{"formula": "CaMg3Rh4N4", "sg": "I4/mmm", "xc": "PBEsol", "formation enthalpy [eV/atom]": -0.4}
{"formula": "Pt5Cu", "sg": "Cmmm", "xc": "SCAN+rVV10", "remark": "doubtful: it includes the strain energy of another functional's geometry", "formation enthalpy [eV/atom]": -0.1}
{"formula": "Li3YAs2", "sg": "P-3m1", "xc": "r²SCAN", "formation enthalpy [eV/atom]": -1.2}
{"formula": "Sr2CuZn", "sg": "R3m", "xc": "r2SCAN+SOC", "formation enthalpy [eV/atom]": -0.2}